formula	theory	result
P42/mbc SeO2(100) on P41212 SiO2(101)	r²SCAN+rVV10	shortest distance across 1.66 Å; interface dipole -0.95 eV
Li2CN2(213) (I4/mmm) covered by Cr3Si(100) (Pm-3n)	r²SCAN+rVV10	shortest distance across 1.89 Å; interface dipole 0.78 eV
ZrO2(001) (P42/nmc) covered by NiSi(001) (Pnma)	r²SCAN+rVV10	shortest distance across 1.68 Å; interface dipole -0.28 eV
Im-3m Fe(100) on I-42d CaGeN2(001)	r²SCAN+rVV10	shortest distance across 1.96 Å; interface dipole 1.02 eV
CuAlO2(01-12) (R-3m) covered by TiW(100) (Fd-3m) [bcc (100)]	r²SCAN+rVV10	shortest distance across 1.90 Å; interface dipole -0.27 eV
Fm-3m Co2MnSi(111) on P-3m1 CaMg2As2(0001)	r²SCAN+rVV10	shortest distance across 2.34 Å; interface dipole 1.03 eV
Na2HgO2(001) (I4/mmm) covered by YNi2(100) (Fd-3m)	r²SCAN+rVV10	shortest distance across 2.02 Å; interface dipole 0.92 eV
InGaSb2(001) (P-4m2) [zincblende (100)] covered by CoSn2(110) (I4/mcm)	r²SCAN+rVV10	shortest distance across 2.44 Å; interface dipole 0.11 eV
InI(001) (Cmcm) covered by BiPO4(10-10) (P3121)	r²SCAN+rVV10	shortest distance across 2.28 Å
GeS(001) (Pnma) covered by HfB12(110) (Fm-3m)	r²SCAN+rVV10	shortest distance across 1.87 Å
K2PtCl6(100) (Fm-3m) covered by IrO2(110) (P42/mnm)	r²SCAN+rVV10	shortest distance across 2.30 Å; interface dipole 1.80 eV
BaSe3(100) (P-421m) covered by LaSe(100) (Fm-3m)	r²SCAN+rVV10	shortest distance across 2.81 Å; interface dipole -2.93 eV